First-principles data

| Formula | Case | Method | Remark | Molecular adsorption energy (negative if bound) [eV] |
|---|---|---|---|---|
| amorphous Si₃N₄ with 4.3×10¹⁴ cm⁻² NH₂ and 4.3×10¹⁴ cm⁻² NH | MoCl5 adsorbed on a full inhibitor layer of pivalic acid (bound by tBuCOOH + NH2* → C5H9O2* + NH3; 3.4 per nm²), less one molecule per cell,, A = 1.16 nm² per cell | r2SCAN+rVV10 | not checked against measurements; one patch of a glass that a learned potential made; the slab has a lower form | -1.14 |
| amorphous SiO₂ with 4.1 OH/nm² | bis(ethylcyclopentadienyl)ruthenium adsorbed on a full inhibitor layer of 1,2,4-triazole (bound by triazole + OH* → C2H2N3* + H2O; 3.4 per nm²), A = 1.45 nm² per cell | r2SCAN+rVV10 | not checked against measurements; one patch of a glass that a learned potential made; the slab has a lower form | -0.79 |
| amorphous Al₂O₃ with 7.2 OH/nm² | bis(cyclopentadienyl)dihydridomolybdenum adsorbed on a full inhibitor layer of bis(dimethylamino)dimethylsilane (bound by SiMe2(NMe2)2 + H* → SiC4H12N* + C2H7N; 1.8 per nm²), less one molecule per cell,, A = 1.11 nm² per cell | optB88-vdW//r2SCAN+rVV10 | not checked against measurements; one patch of a glass that a learned potential made; the slab has a lower form | -1.29 |
| clean tungsten (110) surface | methoxo(methyl)bis(methylcyclopentadienyl)hafnium adsorbed on a full inhibitor layer of butylphosphonic acid (bound by BuPO3H2 → PC4H10O3* + ½ H2; 5.4 per nm²), less one molecule per cell,, A = 1.48 nm² per cell | rev-vdW-DF2//r2SCAN+rVV10 | not checked against measurements; the reference layer relaxed to a lower form | -0.58 |